α-cristobalite SiO2(101) with 4.9 single silanols per nm², band of the O-H stretch of weakly hydrogen-bonded OH bonded to Si (the higher in wavenumber of 2 such; one mode per cell) at the reacting site before the step O-HfI3* + NH3 → O-HfI2(NH2)* + HI (earlier: HfI4 binds at O-H and loses I as HI), 1.6 nm² cell
functional: PBEsol
remark: not checked against measurements
infrared intensity per cell for polarization perpendicular to the surface: 1.1 km/mol